Simulation summary

Mn at the Σ11 (113)[1-10] symmetric tilt grain boundary in fcc Ir, dopant on Ir site, 8.16 dopant atoms/nm²
functional: r²SCAN + Landauer transport
remark: this method missed its lab check on pure metals' clean boundaries; what a magnetic solute adds depends strongly on the functional; may not be converged
additional specific resistance due to the solute: 0.361 fΩ m²
specific resistance: 0.645 fΩ m²
mean electron reflectivity: 56.7 %
conductance per area from the Landauer formula: 0.8792 ×10¹⁵ S/m²

Cl at the asymmetric 52.2° grain boundary (3 -4 0)/(2 -11 10) (Σ75) in bcc Mo, lowest arrangement found, 5.37 solute atoms per nm²
functional: r²SCAN + Landauer transport
remark: this method missed its lab check on pure metals' clean boundaries; the solute changed the boundary's structure; a lower structure may exist
additional specific resistance due to the solute: 0.52 fΩ m²
specific resistance: 1.46 fΩ m²
average electron reflection coefficient, incident from the (3 -4 0) grain: 63.6 %
average electron reflection coefficient, incident from the (2 -11 10) grain: 63.0 %
conductance per area from the Landauer formula: 0.4322 ×10¹⁵ S/m²

L1_2-Al3Sc Σ5(210)[001] STGB with interstitial C, solute concentration per unit boundary area: 0.89 nm⁻²
functional: LAK + Landauer transport
remark: the same calculation in r2SCAN missed its lab check on pure metals' clean boundaries
additional specific resistance due to the solute: 0.26 fΩ m²
specific resistance: 1.83 fΩ m²
mean electron reflectivity: 51.3 %
conductance per area from the Landauer formula: 0.2799 ×10¹⁵ S/m²

oxygen at a coherent Σ3 (111)[1-10] twin boundary in face-centered cubic rhodium, interstitial, 5.33 solute atoms/nm²
functional: r²SCAN + Landauer transport
remark: this method missed its lab check on pure metals' clean boundaries; the solute hardly binds there; the solute's site lies off the boundary plane; may not be converged
additional specific resistance due to the solute: 0.412 fΩ m²
specific resistance: 0.486 fΩ m²
mean electron reflectivity: 51.9 %
conductance per area from the Landauer formula: 1.067 ×10¹⁵ S/m²

interstitial-site O at the 77° asymmetric boundary joining (9 -5 -4 -3) and (-3 8 -5 -7) grain surfaces in Ru (hcp), position 22 in the MLIP stability order of 116 sites (most stable = 1), coverage of 1.09 solute atoms per nm²
functional: LAK + Landauer transport
remark: the same calculation in r2SCAN missed its lab check on pure metals' clean boundaries
additional specific resistance due to the solute: 0.062 fΩ m²
specific resistance: 0.775 fΩ m²
average electron reflection coefficient, incident from the (9 -5 -4 -3) grain: 53.5 %
average electron reflection coefficient, incident from the (-3 8 -5 -7) grain: 57.0 %
conductance per area from the Landauer formula: 0.7133 ×10¹⁵ S/m²

Σ7 (321) symmetric tilt boundary about [-111] in CsCl-type NiAl with silicon in place of aluminum, solute concentration per unit boundary area: 3.26 nm⁻²
functional: PBEsol + Landauer transport
remark: the same calculation in r2SCAN missed its lab check on pure metals' clean boundaries; may not be converged
additional specific resistance due to the solute: 0.072 fΩ m²
specific resistance: 0.781 fΩ m²
mean electron reflectivity: 45.1 %
conductance per area from the Landauer formula: 0.5768 ×10¹⁵ S/m²

O at the asymmetric 52.2° grain boundary (3 -4 0)/(2 -11 10) (Σ75) in fcc Cu, lowest arrangement found, 8.34 solute atoms per nm²
functional: LAK + Landauer transport
remark: the same calculation in r2SCAN missed its lab check on pure metals' clean boundaries; a lower structure may exist
additional specific resistance due to the solute: 1.647 fΩ m²
specific resistance: 1.85 fΩ m²
mean electron reflectivity: 68.3 %
conductance per area from the Landauer formula: 0.3695 ×10¹⁵ S/m²

interstitial F at the Σ3 (112)[1-10] symmetric tilt grain boundary in fluorite CoSi2, 2.89 solute atoms per nm²
functional: LAK + Landauer transport
remark: the same calculation in r2SCAN missed its lab check on pure metals' clean boundaries; may not be converged
additional specific resistance due to the solute: 1.29 fΩ m²
specific resistance: 3.09 fΩ m²
mean electron reflectivity: 71.4 %
conductance per area from the Landauer formula: 0.2309 ×10¹⁵ S/m²

Mg substituting for Si at the (011) twin boundary in C54 TiSi2, 3.53 solute atoms per nm², with a the shortest axis and c the longest
functional: PBEsol + Landauer transport
remark: the same calculation in r2SCAN missed its lab check on pure metals' clean boundaries; the solute hardly binds there; the solute's site lies off the boundary plane; may not be converged
additional specific resistance due to the solute: 0.822 fΩ m²
specific resistance: 1.61 fΩ m²
mean electron reflectivity: 49.5 %
conductance per area from the Landauer formula: 0.3084 ×10¹⁵ S/m²

interstitial oxygen impurity at the 31° asymmetrical (-5 -3 4)/(-3 2 1) boundary in CuAl2 (θ phase), position 29 in the MLIP stability order of 88 sites (most stable = 1), coverage of 0.91 solute atoms per nm²
functional: LAK + Landauer transport
remark: the same calculation in r2SCAN missed its lab check on pure metals' clean boundaries
additional specific resistance due to the solute: 0.044 fΩ m²
specific resistance: 1.08 fΩ m²
average electron reflection coefficient, incident from the (-5 -3 4) grain: 50.8 %
average electron reflection coefficient, incident from the (-3 2 1) grain: 49.3 %
conductance per area from the Landauer formula: 0.4642 ×10¹⁵ S/m²

Ag substituting for Mo at the (112)[1-10] symmetric tilt grain boundary in C11b MoSi2, 4.89 solute atoms per nm²
functional: PBEsol + Landauer transport
remark: the same calculation in r2SCAN missed its lab check on pure metals' clean boundaries; the solute changed the boundary's structure; may not be converged; sensitive to the cell, as the crystal has few channels
additional specific resistance due to the solute: 31.9 fΩ m²
specific resistance: 45.6 fΩ m²
mean electron reflectivity: 86.8 %
conductance per area from the Landauer formula: 0.01904 ×10¹⁵ S/m²

O interstitial at the asymmetric Σ75 (3 -4 0)/(2 -11 10) grain boundary in bcc W (52.2°), position 3 in the MLIP stability order of 117 sites (most stable = 1), coverage of 0.66 solute atoms per nm²
functional: PBEsol + Landauer transport
remark: the same calculation in r2SCAN missed its lab check on pure metals' clean boundaries
additional specific resistance due to the solute: 0.007 fΩ m²
specific resistance: 1.48 fΩ m²
average electron reflection coefficient, incident from the (3 -4 0) grain: 56.7 %
average electron reflection coefficient, incident from the (2 -11 10) grain: 57.3 %
conductance per area from the Landauer formula: 0.3840 ×10¹⁵ S/m²

interstitial H at the (101) twin boundary in MnP-type NiSi, 1.98 solute atoms per nm²
functional: PBEsol + Landauer transport
remark: the same calculation in r2SCAN missed its lab check on pure metals' clean boundaries; a lower structure may exist; may not be converged
additional specific resistance due to the solute: -0.3 fΩ m²
specific resistance: 1.31 fΩ m²
mean electron reflectivity: 45.3 %
conductance per area from the Landauer formula: 0.3459 ×10¹⁵ S/m²

Mn substituting for Ru at the Σ3 (111)[1-10] symmetric tilt grain boundary in CsCl-type RuAl, solute concentration per unit boundary area: 6.49 nm⁻²
functional: r²SCAN + Landauer transport
remark: this method missed its lab check on pure metals' clean boundaries; the functionals differ widely on the added resistance; what a magnetic solute adds depends strongly on the functional; may not be converged
additional specific resistance due to the solute: 0.66 fΩ m²
specific resistance: 2.16 fΩ m²
mean electron reflectivity: 75.0 %
conductance per area from the Landauer formula: 0.3468 ×10¹⁵ S/m²